gas-phase silylation MoH2Cp2 + SiHCl3 → MoH(SiCl3)Cp2 + H2 by transition-state theory with Eckart tunneling on PW6B95-D3(BJ)//ωB97X-D3(BJ) (remark: not checked against measurements; part of the path wasn't followed, so the barrier may be higher) => log10 of the high-pressure-limit rate constant (cm³ molecule⁻¹ s⁻¹) at 100 °C -33.4, log10 of the high-pressure-limit rate constant (cm³ molecule⁻¹ s⁻¹) at 200 °C -29.3, log10 of the high-pressure-limit rate constant (cm³ molecule⁻¹ s⁻¹) at 300 °C -26.5, log10 of the high-pressure-limit rate constant (cm³ molecule⁻¹ s⁻¹) at 400 °C -24.6
homogeneous gas reaction CoH(PF₃)₄ + Cl → Co(PF₃)₄ + HCl (abstraction by Cl) by transition-state theory with Eckart tunneling on PBE0-D3(BJ)//ωB97X-D3(BJ) (ωB97X-V for some structures) (remark: not checked against measurements; in ωB97M-V at 300 °C it's limited by collisions, so only an upper bound; overstated, as the saddle lies below the reactants) => log10 of the high-pressure-limit rate constant (cm³ molecule⁻¹ s⁻¹) at 100 °C -9.4, log10 of the high-pressure-limit rate constant (cm³ molecule⁻¹ s⁻¹) at 200 °C -9.4, log10 of the high-pressure-limit rate constant (cm³ molecule⁻¹ s⁻¹) at 300 °C -9.3, log10 of the high-pressure-limit rate constant (cm³ molecule⁻¹ s⁻¹) at 400 °C -9.3
gas-phase reaction Mo(MeCp)(CO)(NO) + SiF(OH)(OSiH3)2 → MoH(OSiF(OSiH3)2)(MeCp)(CO)(NO), second reactant: a molecular model of a silanol beside a fluoride; surface modeled: silica by transition-state theory with Eckart tunneling on r2SCAN-D4//ωB97X-D3(BJ) (remark: not checked against measurements; overstated, as the saddle lies below the reactants) => log10 of the high-pressure-limit rate constant (cm³ molecule⁻¹ s⁻¹) at 100 °C -10.9, log10 of the high-pressure-limit rate constant (cm³ molecule⁻¹ s⁻¹) at 200 °C -12.3, log10 of the high-pressure-limit rate constant (cm³ molecule⁻¹ s⁻¹) at 300 °C -13.2, log10 of the high-pressure-limit rate constant (cm³ molecule⁻¹ s⁻¹) at 400 °C -13.9
gas-phase ligand exchange between HfH₂(CH₃O)₂ and SiH₄ to form HfH₃(CH₃O) and SiH₃OCH₃ by transition-state theory with Eckart tunneling on PW6B95-D3(BJ)//ωB97X-D3(BJ) (remark: not checked against measurements) => log10 of the high-pressure-limit rate constant (cm³ molecule⁻¹ s⁻¹) at 100 °C -26.6, log10 of the high-pressure-limit rate constant (cm³ molecule⁻¹ s⁻¹) at 200 °C -22.8, log10 of the high-pressure-limit rate constant (cm³ molecule⁻¹ s⁻¹) at 300 °C -20.4, log10 of the high-pressure-limit rate constant (cm³ molecule⁻¹ s⁻¹) at 400 °C -19.0
gas-phase protolysis Ir(EtCp)(CO)2 + CH3OH → Ir(CH3O)(CO)2 + EtCpH, EtCpH: 1-ethylcyclopentadiene by transition-state theory with Eckart tunneling on ωB97M-V//ωB97X-D3(BJ) (remark: this method missed its lab check on rates; part of the path wasn't followed, so the barrier may be higher) => log10 of the high-pressure-limit rate constant (cm³ molecule⁻¹ s⁻¹) at 100 °C -31.8, log10 of the high-pressure-limit rate constant (cm³ molecule⁻¹ s⁻¹) at 200 °C -26.9, log10 of the high-pressure-limit rate constant (cm³ molecule⁻¹ s⁻¹) at 300 °C -24.3, log10 of the high-pressure-limit rate constant (cm³ molecule⁻¹ s⁻¹) at 400 °C -22.8
gas-phase formation of Hf(CH₃O)₂I₂ and CH₃OH from Hf(CH₃O)₃I and HI by protonolysis by transition-state theory with Eckart tunneling on r2SCAN-D4//ωB97X-D3(BJ) (remark: the same calculation in ωB97M-V missed its lab check on rates) => log10 of the high-pressure-limit rate constant (cm³ molecule⁻¹ s⁻¹) at 100 °C -13.2, log10 of the high-pressure-limit rate constant (cm³ molecule⁻¹ s⁻¹) at 200 °C -13.3, log10 of the high-pressure-limit rate constant (cm³ molecule⁻¹ s⁻¹) at 300 °C -13.4, log10 of the high-pressure-limit rate constant (cm³ molecule⁻¹ s⁻¹) at 400 °C -13.4
the gas-phase reaction MoH2Cp2 + Si(NH2)4 → MoH2(NH2)Cp + Si(NH2)3(cyclo[CHCHCHCHCH]), second reactant: a molecular model of an amino group; surface modeled: silicon nitride by transition-state theory with Eckart tunneling on r2SCAN-D4//ωB97X-D3(BJ) (remark: not checked against measurements; another of the model's groups binds in the highest saddle, which may lie too low; a lower saddle may exist) => log10 of the high-pressure-limit rate constant (cm³ molecule⁻¹ s⁻¹) at 100 °C -48.8, log10 of the high-pressure-limit rate constant (cm³ molecule⁻¹ s⁻¹) at 200 °C -41.9, log10 of the high-pressure-limit rate constant (cm³ molecule⁻¹ s⁻¹) at 300 °C -37.3, log10 of the high-pressure-limit rate constant (cm³ molecule⁻¹ s⁻¹) at 400 °C -34.1
gas-phase ligand exchange between Rh(CH₂CHCH₂)₃ and GeH₄ to form RhH(CH₂CHCH₂)₂ and GeH₃CH₂CHCH₂ by transition-state theory with Eckart tunneling on r2SCAN-D4//ωB97X-D3(BJ) (remark: not checked against measurements; part of the path wasn't followed, so the barrier may be higher) => log10 of the high-pressure-limit rate constant (cm³ molecule⁻¹ s⁻¹) at 100 °C -26.0, log10 of the high-pressure-limit rate constant (cm³ molecule⁻¹ s⁻¹) at 200 °C -23.5, log10 of the high-pressure-limit rate constant (cm³ molecule⁻¹ s⁻¹) at 300 °C -21.8, log10 of the high-pressure-limit rate constant (cm³ molecule⁻¹ s⁻¹) at 400 °C -20.6